W3S4Se2 [Cm], sheet, 1 layer
functional: r2SCAN+rVV10
remark: doubtful: it includes the strain energy of another functional's geometry
ΔHf: -0.78 eV atom⁻¹

VGaC2 [P63mc, #186], (11-20) face, 8.2 Å thick layer
functional: HSE06 hybrid DFT
CBM depth below vacuum: 3.79 eV